Computed values

GaN, gallium vacancy neighboring gallium-site aluminum, charge -1, spin 1, about C1 symmetry, nucleus: Ga with 4 N at 1.92 to 1.96 Å, 1.92 Å from the atom with the most spin, the 3rd highest in isotropic coupling's size of 3 such | hybrid DFT (HSE06) (remark: the isotropic part lacks core polarization) | principal ⁶⁹Ga hyperfine value (smallest in size) -48.6 MHz | principal ⁶⁹Ga hyperfine value (middle in size) -50.2 MHz | principal ⁶⁹Ga hyperfine value (largest in size) -50.8 MHz
beta-Ga2O3, carbon at an interstitial site, charge +3, spin 1/2, about Cs symmetry, nucleus: Ga with 6 O at 1.87 to 2.16 Å, 2.56 Å from the atom with the most spin | hybrid DFT (HSE06) (remark: this charge is never the stable one; the isotropic part lacks core polarization) | principal ⁶⁹Ga hyperfine value (smallest in size) 119 MHz | principal ⁶⁹Ga hyperfine value (middle in size) 119 MHz | principal ⁶⁹Ga hyperfine value (largest in size) 127 MHz
InGaZnO4 (space group No. 10), hydrogen at an interstitial site neighboring a zinc vacancy, Ga and Zn ordered in rows, charge 0, spin 1/2, about C1 symmetry, nucleus: Ga with 4 O at 1.82 to 1.88 Å, 2.69 Å from the atom with the most spin | hybrid DFT (HSE06) (remark: this charge is never the stable one; the isotropic part lacks core polarization) | principal ⁶⁹Ga hyperfine value (smallest in size) -30.9 MHz | principal ⁶⁹Ga hyperfine value (middle in size) -31.5 MHz | principal ⁶⁹Ga hyperfine value (largest in size) -31.7 MHz
GaAs, arsenic vacancy, charge +2, spin 1/2, about C3v symmetry, nucleus: Ga with 3 As at 2.40 Å, 4.5 Å from the atom with the most spin | hybrid DFT (HSE06) (remark: this charge is never the stable one; the isotropic part lacks core polarization) | principal ⁶⁹Ga hyperfine value (smallest in size) 4.25 MHz | principal ⁶⁹Ga hyperfine value (middle in size) 4.25 MHz | principal ⁶⁹Ga hyperfine value (largest in size) 49.3 MHz